Computed values

ferroelectric LiNbO3 [R3c], Ca on Li's site, with the pure elements as reservoirs / HSE (remark: not checked against measurements) / formation energy with the Fermi level at midgap -2.43 eV / equilibrium charge state for a mid-gap Fermi level 1 e / ΔEf(q = +1) with the Fermi energy at the VBM -4.99 eV
reaction Ir(C2H4)2(Cp)* → Ir(C2H4)2* + (Cp)* on Ir(111) precovered with 5.6 NH per nm², slab cell with a surface area of 1.61 nm² / r2SCAN+rVV10//rev-vdW-DF2 (remark: the same calculation in rev-vdW-DF2 missed its lab check on clean surfaces' barriers; counts from the reactant's rearranged layer; the search may have missed a lower arrangement of the layer; a lower path, on which other bonds change too, may exist; the clean surface's value is doubtful; the saddle is mainly another motion than the bond's breaking; it binds differently on the clean surface) / change in apparent activation energy relative to the clean surface, both measured from the gas phase 1.49 eV
the aqueous reaction H2O + SiF3(OGa(OH)2(H2O)) → SiF3(OH) + Ga(OH)3(H2O), undissociated molecules at 1 mol/L in pure water, no explicit solvent / ωB97M-V/SMD//B3LYP-D4 (remark: checked against only a few measurements) / ΔG of reaction (25 °C) 21.0 kJ/mol / change in electronic energy on reaction 43.9 kJ/mol
Ni3Si [Pm-3m, No. 221], Ru diffusion by exchange with a vacancy, substitutional on the Ni site, paired with a Ni vacancy, chemical potentials limited by the elemental phases or spontaneous vacancy formation, competing compounds neglected / optB86b-vdW on r2SCAN geometries (remark: the same calculation in r2SCAN missed its lab check; an upper bound; diffusion in real samples may be far faster) / diffusion activation energy at the equilibrium vacancy concentration under Ni-rich conditions 2.56 eV / diffusion activation energy at the equilibrium vacancy concentration under Si-rich conditions 1.95 eV
a 5-atom Ni cluster on β-Si3N4(10-10) with 4.5 NH2 and 4.5 NH per nm², lowest form found, unreacted with the surface / r2SCAN+rVV10 (remark: this method missed its lab check; may include a change of the surface itself; an atom lies within the surface; rests on an intact structure that is metastable against reacting with the surface) / energy gain per atom on clustering of isolated adatoms (positive if clustering is favorable) 1.39 eV / E_(N−1) + E1 − EN (adsorbed clusters and isolated adatom) 2.00 eV
substitutional Tl at the Σ9 (221)[1-10] symmetric tilt grain boundary of fcc Au, uniaxial tensile strain along the GB normal at 0 K with fixed transverse dimensions, one thallium atom per 0.51 nm² of GB, bicrystal of 76 sites, 5.8 Å wide at its narrowest, 13 Å between GBs, strain measured from the undoped bicrystal's length / r²SCAN / interatomic distance of the Au-Au pair the load elongates most, at 0% strain 2.98 Å / largest interstitial hole radius at 0% strain, measured to the nearest atom centre 2.3 Å
SiO2(0001) α-quartz surface bearing 9.7 F atoms per square nanometre, after each of 4.2 O atoms per square nanometre was swapped for 2 F atoms, reaction O(surface) + F2(g) → 2 F(surface) + 1/2 O2(g), 1.44 nm² slab cell / rev-vdW-DF2//r2SCAN+rVV10 (remark: not checked against measurements) / mean ΔE_rxn from zero up to this coverage -3.73 eV
AlGa7As8 [F-43m, No. 216], substitutional Ru on the Al site, atomically ordered alloy / HSE / nearest-neighbour Ru–As distance, charge state +1 2.37 Å / Ru displacement from the ideal lattice site, charge state +1 0.04 Å / nearest-neighbour Ru–As distance, charge state 0 2.37 Å / Ru displacement from the ideal lattice site, charge state 0 0.04 Å / nearest-neighbour Ru–As distance, charge state -1 2.35 Å / Ru displacement from the ideal lattice site, charge state -1 0.21 Å
(0001)-oriented wurtzite Al0.67Sc0.33N between shorted (110)-oriented molybdenum electrodes, 8 cation planes thick, ordered alloy with zigzag chains of the rarer cation, bcc Mo strained to fit the film, abrupt single-domain model, with Hf in place of all the outermost cations at its top interface, polarized toward the top interface / RPBE on r2SCAN+rVV10 geometries (remark: the same calculation in HSE06 missed its lab check) / Φn (P pointing away from the interface) 0.75 eV / n-type SBH (polarization into the interface) 0.85 eV / hole Schottky barrier height with polarization pointing away from the interface 2.14 eV / hole SBH at the interface on the head side of the polarization vector 2.04 eV
amorphous In-Ga mixed oxide with a molar In-to-Ga ratio of 1:5, O atom (bonded to 3 Ga; 2.72 Å from the defect) at an O vacancy (charge +2; the missing O was bonded to 3 Ga; nearest metals Ga at 1.6 Å, Ga at 2.4 Å, Ga at 3.1 Å, In at 3.3 Å and Ga at 3.6 Å) / r²SCAN (remark: not checked against measurements; a learned potential made the glass; includes a lasting rearrangement of the glass; without the cell's charged background, about 0.2 eV higher per unit of positive charge; with the core hole its sign may differ) / O 1s binding energy shift in the initial-state approximation, relative to the O mean in the pristine film 0.17 eV / initial-state O 1s core-level shift (CLS) from the same atom's binding energy in the pristine structure -0.46 eV
splitting of surface-bound SiH2Cl2 into adsorbed SiHCl2 and one hydrogen adatom on the silicon-terminated (10-12) face of NbSi2 precovered with 9.1 chlorine atoms per square nanometer, slab cell with a surface area of 1.53 nm² / harmonic transition-state theory on RPBE//rev-vdW-DF2 (remark: the layer has a lower arrangement that the search missed; the surface itself rearranges; counts from the reactant's rearranged layer; the top may be too high, as its layer is in a higher form than the reactant's; the search may have missed a lower arrangement of the layer; may include a further rebuilding of the surface; the barrier may be far too high, as the top wasn't joined to the reactant; any barrier to entering the layer is left out; no saddle, as the path falls straight to the products) / decadic logarithm of the reactive sticking coefficient at 300 °C in the absence of blocking by the layer -26.6
polar orthorhombic (Pca21) HfO2 with Y on 6.25% of the cation sites and compensating vacancies on 1.56% of the O sites, (111)-oriented film at 0% epitaxial strain, biaxial, one Hf30Y2O63 special quasirandom structure, uniform switching in which polar layers become spacers and vice versa / r2SCAN+rVV10 / average volume per cation in the transition-state structure 33.37 Å³ / calculated bandgap (at the transition state) 4.27 eV
amorphous In-Ga mixed oxide with a molar In-to-Ga ratio of 2:1, O atom (bonded to 3 In and 1 Ga; 3.87 Å from the defect) at interstitial H (charge +1; as a hydroxyl; nearest metals In at 2.5 Å, In at 2.5 Å, In at 2.8 Å, In at 3.0 Å and In at 3.1 Å) / r²SCAN (remark: not checked against measurements; a learned potential made the glass; without the cell's charged background, about 0.2 eV higher per unit of positive charge; with the core hole its sign may differ) / O 1s binding energy shift in the initial-state approximation, relative to the O mean in the pristine film 0.64 eV / initial-state O 1s core-level shift (CLS) from the same atom's binding energy in the pristine structure 0.09 eV
bare AlN(10-10), B atom (in B2H6; bonded to 4 H, and to Al of the surface) of reacted B2H6 (rearranged), coverage 1.08 per nm² / PBEsol ΔSCF on r2SCAN+rVV10 geometries (remark: its lab check passed, but had no case like this; other products may be lower) / B 1s binding energy (referenced to the vacuum level of the adsorbate-free surface, calibrated to one measured line) 194.54 eV
NH-terminated TiN(111) with NH at every N site of the next layer, reaction N-H* + TiBr4 → N-TiBr3* + HBr (first ligand exchange), in-plane supercell area 0.93 nm² / transition-state theory on rev-vdW-DF2//r2SCAN+rVV10 (remark: r2SCAN+rVV10 missed its lab check on barriers; a higher saddle may lie on the way; a lower path may exist) / log10 of the reaction rate per free site in s⁻¹ from the gas at 1 Torr and 200 °C -0.7 / log10 of the reaction rate per free site in s⁻¹ from the gas at 1 Torr and 300 °C -0.5 / log10 of the reaction rate per free site in s⁻¹ from the gas at 1 Torr and 400 °C -0.3 / log10 of the rate constant in s⁻¹ from the adsorbed state at 100 °C -1.6 / log10 of the rate constant in s⁻¹ from the adsorbed state at 200 °C 1.3 / log10 of the rate constant in s⁻¹ from the adsorbed state at 300 °C 3.1
amorphous indium gallium zinc oxide with an atomic ratio of In:Ga:Zn = 2:3:1, O atom (bonded to 1 In, 1 Ga and 1 Zn at 1.88 to 2.12 Å), pristine, quenched model 3 / r²SCAN (remark: such values missed their lab check; a learned potential made the glass) / ¹⁷O quadrupole coupling constant (C_Q) -3.60 MHz / EFG asymmetry parameter η 0.85